compound & space group & system & functional & remark & formation energy E$_{f}$ [eV] \\
\hline
MgZn$_{6}$Se$_{5}$Te$_{2}$ & R3m, no. 160 & neutral selenium-site vacancy (site 3 of 5), 42-atom cell, from the pure elements & HSE06 & doubtful: it includes the strain energy of another functional's geometry & 3.9 \\
Cd$_{4}$Hg$_{2}$Se$_{5}$Te & Cm, no. 8 & neutral mercury-site vacancy (next to 3 Se and 1 Te), 36-atom cell, from the pure elements & HSE06 & doubtful: it includes the strain energy of another functional's geometry & 2.9 \\
Mg4CdZn3O8 & Pm & neutral Zn vacancy (site 3 of 3), 32-atom cell, from the pure elements & PBEsol & - & 6.0 \\
KNiRhCl6 & P312 & neutral Ni-on-Cl antisite, 27-atom cell, from the pure elements & WC & doubtful: it includes the strain energy of another functional's geometry & 4.2 \\
Cu7Zn2 & P-62m & neutral Zn-on-Cu antisite (13-fold site), 27-atom cell, Zn-rich & HSE06 & doubtful: it includes the strain energy of another functional's geometry & -0.1 \\
Sn$_{2}$Pt$_{3}$S$_{2}$Se$_{8}$ & P3m1, no. 156 & neutral tin-on-selenium antisite (site 1 of 8), 45-atom cell, from the pure elements & LDA & doubtful: it includes the strain energy of another functional's geometry & 0.7 \\
CsRbAgSb & P2$_{1}$/m, no. 11 & neutral rubidium-site vacancy, 32-atom cell, from the pure elements & PBEsol+D3 & doubtful: it includes the strain energy of another functional's geometry & 2.0 \\
ZrNiAuAl & P$\bar{6}$m2, no. 187 & neutral gold-site vacancy, 32-atom cell, from the pure elements & r2SCAN & - & 2.2 \\